Q: What does GGA-PBEsol give for Cd₂Hg₄S₃Se₃ (Cm, No. 8)?
A: The formation energy per atom is -0.31 eV/atom.